the aqueous equilibrium [Hf(OH)4(H2O)2] + H3PO4 ⇌ [Hf(HPO4)(OH)2(H2O)3] + H2O, ligand, in any protonation state: phosphate by ωB97M-V/C-PCM//B3LYP-D4 with no outer waters (remark: not checked against measurements, and ωB97M-V/SMD's mean absolute error on binding constants is 8.1 log units) -> common logarithm of the reaction equilibrium constant at 25 °C 9.4
the aqueous equilibrium [VO2(H2O)4]⁺ + H4SiO4 ⇌ [VO(H3SiO4)(OH)(H2O)3]⁺ + H2O, ligand, in any protonation state: silicate by DLPNO-CCSD(T)/CBS//B3LYP-D4 plus ωB97M-V/SMD solvation with no outer waters (remark: not checked against measurements, and ωB97M-V/SMD's mean absolute error on binding constants is 8.1 log units) -> common logarithm of the reaction equilibrium constant at 25 °C -6.0
the aqueous equilibrium [B(OH)4]⁻ + C2H4O2 ⇌ [B(C2H3O2)(OH)3]⁻ + H2O, ligand, in any protonation state: acetate by ωB97M-V/SMD//B3LYP-D4 with 12 explicit outer waters (remark: not checked against measurements, and ωB97M-V/SMD's mean absolute error on binding constants is 1.8 log units) -> common logarithm of the reaction equilibrium constant at 25 °C 2.1, standard reaction free energy ΔG° at 25 °C -11.7 kJ mol⁻¹
reaction [WO2Cl(OH)2(H2O)]⁻ + Cl⁻ + H⁺ ⇌ [WO2Cl2(OH)(H2O)]⁻ + H2O in aqueous solution by LC-ωPBE-D3(BJ)/SMD//B3LYP-D4 with no outer waters and a literature proton hydration energy (remark: not checked against measurements, and ωB97M-V/SMD's mean absolute error on binding constants is 8.1 log units) -> common logarithm of the reaction equilibrium constant at 25 °C 6.2
substitution step from [WO(O2)2(H2O)2] + H2O2 to [WO(HO2)(H2O2)(O2)(OH)] + H2O in water, ligand, in any protonation state: peroxide by DLPNO-CCSD(T)/CBS//B3LYP-D4 plus ωB97M-V/SMD solvation with no outer waters (remark: not checked against measurements, and ωB97M-V/SMD's mean absolute error on binding constants is 8.1 log units) -> common logarithm of the reaction equilibrium constant at 25 °C -6.7
substitution step from [VO(OH)3] + H4SiO4 to [VO(H3SiO4)(OH)2] + H2O in water, ligand, in any protonation state: silicate by r2SCAN-D4/SMD//B3LYP-D4 with no outer waters (remark: not checked against measurements, and ωB97M-V/SMD's mean absolute error on binding constants is 8.1 log units) -> common logarithm of the reaction equilibrium constant at 25 °C -0.2
binding of neutral C2H2O4 to [Si(C2HO4)(OH)3(H2O)] in water yielding [Si(C2O4)2(H2O)2] and 2 H2O, ligand, in any protonation state: oxalate by ωB97M-V/C-PCM//B3LYP-D4 with no outer waters (remark: not checked against measurements, and ωB97M-V/SMD's mean absolute error on binding constants is 8.1 log units) -> common logarithm of the reaction equilibrium constant at 25 °C -1.0
aqueous complexation of [VO(OH)3] by C3H4O4 to produce [VO(C3H2O4)(OH)(H2O)2], ligand, in any protonation state: malonate by ωB97M-V/SMD//B3LYP-D4 with no outer waters (remark: not checked against measurements, and ωB97M-V/SMD's mean absolute error on binding constants is 8.1 log units) -> common logarithm of the reaction equilibrium constant at 25 °C -4.7, standard reaction free energy ΔG° at 25 °C 27.0 kJ mol⁻¹